We ran rev-vdW-DF2 on SiFCH3 adsorbed on Ni-terminated δ-Ni2Si(100) (axes b < a < c) and found that its d(Si–F) in the adsorbate is 1.63 Å.